With HSE06, we obtain for monoclinic ordered WSi0.5Ge0.5 in P2/m a volume of 15 Å³ per atom.